First-principles data

| Crystal | Symmetry | System | Method | Remark | Total spin magnetic moment of the cell [μB] | Maximum local spin moment [μB] |
|---|---|---|---|---|---|---|
| ordered Sn0.1Ge0.3Si0.6 | Cm | neutral Si vacancy (V_{Si}) (site 4 of 6), 30-atom cell | PBEsol | doubtful: the moment doesn't fit the electron count, so bands are partly filled on this k-mesh | 0.666 | 0.081 |
| Mo2STe3 | P-6m2 | Nb substituting for Mo (site 1 of 3), 1 in 12 | BEEF-vdW | doubtful | 0.001 | 0.000 |
| magnesium ditantalate | P42/mnm | Ag incorporated on the Mg sublattice (Ag_{Mg}), 1 in 4 | TASK | doubtful | 0.333 | 0.174 |
| γ-gallium(II) selenide | R3m | Ru incorporated on the Se sublattice (Ru_{Se}) (site 2 of 2), 1 in 14 | r2SCAN | - | 2 | 1.686 |
| Ca2BiSbO6 | R-3 | Sn substituting for Sb, 1 in 4 | HSE06 | doubtful | 0.250 | 0.021 |
| Mg2CrCo3S8 | R-3m | neutral Cr-on-Co antisite, 28-atom cell | MS-B86bl | not the ground state | 9 | 2.934 |
| Ca2AgZn2P3 | P63/mmc | neutral Ag vacancy (V_{Ag}), 48-atom cell | optPBE-vdW | doubtful | 0.244 | 0.025 |
| RbNaS | P4/nmm | Pt incorporated on the Na sublattice (Pt_{Na}), 1 in 8 | N12 | - | 1 | 0.482 |